formula; case; theory; remark; Al 2p3/2 BE (vs. E_vac of the adsorbate-free surface, one-point calibration to experiment) [eV]
bare α-Al2O3(0001); "surface Al atom (bonded to 3 O and H; 0.4 Å above the adsorbate-free surface's top heavy atom) beside intact adsorbed SiH2I2, coverage 0.73 per nm²"; HSE06 ΔSCF on r2SCAN+rVV10 geometries; "its lab check passed, but had no case like this; its calibration, in a metal, may not carry over; at best metastable, as a reacted form is lower"; 79.13